Computed values

With r2SCAN+rVV10, we obtain for petedunnite (ZnCaSi$_2$O$_6$) (C2/c) a theoretical min. direct gap of 5.050 eV. Calculations on ordered In$_{0.5}$Al$_{0.25}$Ga$_{0.25}$P$_{0.75}$As$_{0.25}$ (Pmm2) with GW (G0W0@PBE) yield a theoretical min. direct gap of 1.442 eV. With DFT (PBE), we obtain for a sheet of WMo$_2$S$_6$ (tungsten molybdenum sulfide) (+1.2% biaxial strain in its plane) a theoretical min. direct gap of 1.357 eV. With r2SCAN meta-GGA, we obtain for Li4MgGeO4 (C2/m) a theoretical min. direct gap of 1.450 eV.